Crystal, Space group, Functional, Remark, Formation energy from the elements [eV per atom]
Mg₂AgO₆Cl, R3, SCAN, doubtful: it includes the strain energy of another functional's geometry, -0.89
CoNi₇B₄, Amm2, SOGGA, doubtful: it includes the strain energy of another functional's geometry, -0.38